Calculated properties

formula & symmetry & theory & remark & result \\
\hline
hexagonal Cu$_{2}$InGaO$_{4}$ & P$\bar{6}$m2 & MS0 & doubtful & m$_{h}$* (harmonic average over directions) 3.305 m0 \\
CsZnSbBr6 & P312 & r2SCAN & doubtful & m$_{h}$* (harmonic average over directions) 5.914 m0 \\
hexagonal CsY$_{2}$TlSe$_{4}$ & P$\bar{6}$m2 & optB88-vdW & - & m$_{h}$* (harmonic average over directions) 0.623 m0 \\
monoclinic Ga$_{3}$AlSb$_{3}$As & Cm & PBEsol & doubtful: the gap is so narrow that the bands may be inverted & m$_{h}$* (harmonic average over directions) 0.065 m0 \\
rhombohedral K$_{3}$RbBeSb$_{2}$ & R3m & LDA+SOC & - & m$_{h}$* (harmonic average over directions) 1.755 m0 \\
tetragonal In$_{3}$Ga$_{2}$Al$_{2}$P$_{7}$ & I$\bar{4}$m2 & LDA & - & m$_{h}$* (harmonic average over directions) 0.227 m0 \\
tetragonal Al$_{4}$PAs$_{3}$ & I$\bar{4}$2m & WC & - & m$_{h}$* (harmonic average over directions) 0.257 m0 \\
monoclinic LaY$_{3}$In$_{4}$O$_{12}$ & Pm & r2SCAN & - & m$_{h}$* (harmonic average over directions) 1.152 m0; largest normal-mode wavenumber at the simulation cell's Brillouin-zone center 622.7 cm-1; ΔE$_{mix}$ vs. Pnma LaInO$_{3}$ and Pnma YInO$_{3}$ 6.183 meV per atom \\
Zn5S4Te & I-4m2 & PBEsol & - & m$_{h}$* (harmonic average over directions) 0.453 m0; Voigt–Reuss–Hill shear modulus 31.44 GPa; Hill-averaged Young's modulus 82.23 GPa; C$_{11}$ 124.6 GPa; C$_{12}$ 33.62 GPa \\
tetragonal AgScS$_{2}$ & I$\bar{4}$2d & PBEsol & - & m$_{h}$* (harmonic average over directions) 1.110 m0; Voigt–Reuss–Hill shear modulus 8.69 GPa; Hill-averaged Young's modulus 24.95 GPa; C$_{11}$ 69.54 GPa; C$_{12}$ 57.57 GPa; C$_{13}$ 62.87 GPa \\
rhombohedral LuZnPO & R$\bar{3}$m & LDA & - & m$_{h}$* (harmonic average over directions) 0.329 m0 \\
HfNF & R-3m & r2SCAN & - & m$_{h}$* (harmonic average over directions) 1.365 m0 \\